[r2SCAN ΔSCF on r2SCAN+rVV10 geometries] AlN(10-10) with one NH2 on each surface Al atom and one H on each surface N atom, surface N atom (bonded to 3 Al, and to Al of the adsorbate; 1.6 Å below the adsorbate-free surface's top heavy atom) beside the adsorbed product of the step N-H* + N-AlMe2* → (N)2AlMe* + CH4 (earlier: AlMe3 monomer binds at N-H and loses Me as CH4), adsorbed at a surface density of 1.08 × 10¹⁴ per cm² (remark: its lab check passed, but had no case like this; the product may have lower forms): core-level N 1s binding energy (from the vacuum level of the adsorbate-free surface, calibrated to one measured line) = 400.99 eV, core-level N 1s binding-energy shift (relative to the substrate's own line) = 0.12 eV, initial-state part of the N 1s shift (relative to the substrate's own line) = 0.15 eV, final-state (screening) part of the N 1s shift (relative to the substrate's own line) = -0.03 eV
[PBEsol ΔSCF on r2SCAN+rVV10 geometries] bare Mo(110), N atom (bonded to 2 N, and to Mo of the surface) of intact adsorbed benzotriazole, coverage 0.89 per nm² (remark: its lab check passed, but had no case like this): core-level N 1s binding energy (from the Fermi level, calibrated to one measured line) = 399.29 eV
[PBEsol ΔSCF on r2SCAN+rVV10 geometries] (101)-oriented α-cristobalite SiO2 with a single-silanol surface concentration of 4.9 × 10¹⁴ cm⁻², N atom (in C4H13MoN2; bonded to 2 C and Mo; N-C 1.46 Å, N-Mo 1.90 Å) of the adsorbed product of the step O-Mo(NMe2)3* → O-MoH(NMe2)2* + MeN=CH2 (earlier: Mo(NMe2)4 binds at O-H and loses NMe2 as HNMe2), adsorbed at a surface density of 0.61 × 10¹⁴ per cm² (remark: its lab check passed, but had no case like this; not fully relaxed in its magnetic state; the product may have lower forms): core-level N 1s binding energy (from the vacuum level of the adsorbate-free surface, calibrated to one measured line) = 404.33 eV
[RPBE ΔSCF on r2SCAN+rVV10 geometries] TiN(100) (clean surface), surface N atom (bonded to 5 Ti, and to Si of the adsorbate; 0.2 Å above the adsorbate-free surface's top heavy atom) beside intact adsorbed SiHCl3, adsorbed at a surface density of 0.86 × 10¹⁴ per cm² (remark: its lab check passed, but had no case like this; at best metastable, as a reacted form is lower): core-level N 1s binding energy (from the Fermi level, calibrated to one measured line) = 397.60 eV, core-level N 1s binding-energy shift (relative to the substrate's own line) = 0.38 eV
[PBEsol ΔSCF on r2SCAN+rVV10 geometries] RuAl(110) (clean surface), N atom (bonded to H, and to Al and 2 Ru of the surface) of intact adsorbed NH, adsorbed at a surface density of 1.00 × 10¹⁴ per cm² (remark: its lab check passed, but had no case like this): core-level N 1s binding energy (from the Fermi level, calibrated to one measured line) = 397.35 eV
[PBEsol ΔSCF on r2SCAN+rVV10 geometries] Ru(0001)-p(2×2)-O (θ = 1/4, hcp sites), N atom (bonded to 2 C and Si, and to Ru of the surface) of intact adsorbed SiH3(NMe2), adsorbed at a surface density of 0.99 × 10¹⁴ per cm² (remark: its lab check passed, but had no case like this; at best metastable, as a reacted form is lower): core-level N 1s binding energy (from the Fermi level, calibrated to one measured line) = 399.20 eV
[PBEsol ΔSCF on r2SCAN geometries] sandwich of m-phase HfO2(010) between tungsten (110) slabs (oxygen content raised by 5.6 atoms per nm²), added N atom (bonded to 2 W at 1.97 to 2.14 Å and 2 Hf at 2.08 to 2.26 Å; 1.7 Å into the monoclinic HfO2(010) from the electrode's outer plane) at interstitial N (1.7 Å into the monoclinic HfO2(010) from the electrode's outer plane) in a stack (remark: atoms' shifts narrowly missed their lab check; one small model of the interface; atoms move off their sites; the oxide's binding energies are probably too high): core-level N 1s binding energy (from the Fermi level, calibrated to one measured line) = 396.56 eV
[HSE06 ΔSCF on r2SCAN+rVV10 geometries] gaseous nitrosyl fluoride (FNO), N atom (bonded to O and F), isolated molecular species: core-level N 1s binding energy (from the vacuum level, calibrated to one measured line) = 413.48 eV, core-level N 1s binding-energy shift (relative to N bonded to 3 H in gaseous NH3) = 7.96 eV
[HSE06 ΔSCF on r2SCAN+rVV10 geometries] a-Si3N4 with 4.3 NH2/nm² and 4.3 NH/nm², surface N atom (bonded to 2 H and Si, and to Hf of the adsorbate; donating an H bond to N; level with the adsorbate-free surface's top heavy atom) beside the adsorbed product of the step N-H* + HfCl4 → N-HfCl3* + HCl, adsorbed at a surface density of 0.86 × 10¹⁴ per cm² (remark: its lab check passed, but had no case like this; one small patch, and a learned potential made the glass; the surface is metastable, as it has a lower form; the product may have lower forms): core-level N 1s binding energy (from the vacuum level of the adsorbate-free surface, calibrated to one measured line) = 403.32 eV, core-level N 1s binding-energy shift (relative to the substrate's own line) = 2.25 eV
[r2SCAN ΔSCF on r2SCAN+rVV10 geometries] clean α-Al2O3(0001) surface, N atom (bonded to 2 C and Si, and to Al of the surface; one of 2 alike) of intact adsorbed SiMe2(NMe2)2, adsorbed at a surface density of 0.73 × 10¹⁴ per cm² (remark: its lab check passed, but had no case like this; at best metastable, as a reacted form is lower): core-level N 1s binding energy (from the vacuum level of the adsorbate-free surface, calibrated to one measured line) = 405.28 eV
[HSE06 ΔSCF on r2SCAN+rVV10 geometries] amorphous HfO2 with 6.7 OH per nm², N atom (bonded to 2 C and Si, and to Hf of the surface) of intact adsorbed SiMe2(NMe2)2, coverage 0.84 per nm² (remark: its lab check passed, but had no case like this; one small patch, and a learned potential made the glass): core-level N 1s binding energy (from the vacuum level of the adsorbate-free surface, calibrated to one measured line) = 403.38 eV
[HSE06 ΔSCF on r2SCAN+rVV10 geometries] clean a-InGaZnO4 slab, N atom (bonded to 2 C and Sn, and to In of the surface) of intact adsorbed Sn(NMe2)4, adsorbed at a surface density of 0.86 × 10¹⁴ per cm² (remark: its lab check passed, but had no case like this; one small patch, and a learned potential made the glass): core-level N 1s binding energy (from the vacuum level of the adsorbate-free surface, calibrated to one measured line) = 404.14 eV
[HSE06 ΔSCF] N-incorporated SiO2 on Si(001), N atom (bonded to 3 Si at 1.73 to 1.76 Å; 3.7 Å from the defect's centre; 0.3 Å into the amorphous SiO2 from the interface) at a regular Si-Si bond with added 2 F (charge 0; 1.3 Å into the Si from the interface) in a stack (remark: atoms' shifts narrowly missed their lab check; one small model of the interface): core-level N 1s binding energy (from the valence band maximum of Si, calibrated to one measured line) = 397.30 eV
[HSE06 ΔSCF on r2SCAN+rVV10 geometries] bare MgO(100), N atom (bonded to 2 C and Hf, and to Mg of the surface; N-C 1.46 Å, N-Hf 2.07 Å, N-surface Mg 2.42 Å) of intact adsorbed Hf(NMe2)4, coverage 0.71 per nm² (remark: its lab check passed, but had no case like this): core-level N 1s binding energy (from the vacuum level of the adsorbate-free surface, calibrated to one measured line) = 402.82 eV
[PBEsol ΔSCF on r2SCAN+rVV10 geometries] adsorbate-free Ir(111), N atom (in NH2; bonded to 2 H, and to 2 Ir of the surface; one of 2 alike) of the adsorbed product of the step N2H4 → NH2* + NH2* (N2H4 dissociates at its N-N bond), adsorbed at a surface density of 0.98 × 10¹⁴ per cm² (remark: the product may have lower forms): core-level N 1s binding energy (from the Fermi level, calibrated to one measured line) = 398.75 eV
[PBEsol ΔSCF on r2SCAN+rVV10 geometries] gaseous tetrakis(dimethylamido)tin (Sn(NMe2)4), N atom (bonded to 2 C and Sn; one of 4 alike), isolated molecular species: core-level N 1s binding energy (from the vacuum level, calibrated to one measured line) = 403.55 eV, core-level N 1s binding-energy shift (relative to N bonded to 3 H in gaseous NH3) = -1.97 eV